[r2SCAN meta-GGA] Fe2Ni3 (space group Fdd2): electronic DOS at the Fermi energy = 0.60 per eV per atom
[r2SCAN meta-GGA] Y2IrPdAl4 (space group Amm2): electronic DOS at the Fermi energy = 0.58 per eV per atom
[r2SCAN meta-GGA] LaCo4Ga (space group P6/mmm): electronic DOS at the Fermi energy = 0.71 per eV per atom
[r2SCAN meta-GGA] Zr3RhCu2 (space group Cmmm): electronic DOS at the Fermi energy = 0.91 per eV per atom
[r2SCAN+U] A-site-ordered perovskite NdCu3Ru4O12: electronic DOS at the Fermi energy = 0.28 per eV per atom
[r2SCAN meta-GGA] double perovskite Sr2CeIrO6: electronic DOS at the Fermi energy = 0.16 per eV per atom
[r2SCAN+rVV10] Y6Ge2Te3Se (space group C2/m): electronic DOS at the Fermi energy = 0.33 per eV per atom
[r2SCAN meta-GGA] ordered Hf0.25Zr0.75C (space group Pm-3m): electronic DOS at the Fermi energy = 0.12 per eV per atom